Computed values

crystal, functional, remark, thermochemical threshold energy at 0 K [eV]
gas-phase dissociative electron attachment e⁻ + SeCl(NHtBu) → Se(NHtBu)⁻ + Cl, CCSD(T)//ωB97X-D3(BJ), not checked against measurements, 1.07